| formula | symmetry | case | theory | remark | result |
|---|---|---|---|---|---|
| BaLa2Cl8 | C2/m | (100) surface, 4.2 Å film | PBE+D3(BJ) | doubtful: it includes the strain energy of another functional's geometry | surface energy 0.44 J/m2 |
| orthorhombic Co2MnP2W(100) slab | Pmn2_1 | 7.1-Å-thick slab | GGA-PBEsol | - | density of states within about 0.2 eV of the Fermi level 0.904 states/eV per atom; spin polarisation near the Fermi level -5.22 %; largest spin moment on one atom 2.850 μB |
| tetragonal FH2In | P4/mmm | sulfur on the fluorine site, on 1 of 8 sublattice sites | r²SCAN | - | substitution energy 4.34 eV |
| rhombohedral CdMgS2 | R-3m | neutral oxygen at an interstitial site, 28-atom simulation cell, with respect to the elemental phases | GGA-PBE | - | formation energy -0.83 eV |